1. Au2 Sr3 (R-3, no. 148): r²SCAN net magnetic moment μ 0.00 μB per atom